When Al4P2AsSb in Amm2 (+1.5% biaxial strain in the (001) plane) is calculated with HSE12, the computed direct band gap is 1.516 eV. We ran r2SCANh on orthorhombic CsAuCaTe<sub>2</sub> in Cmme and found that its computed direct band gap is 2.794 eV.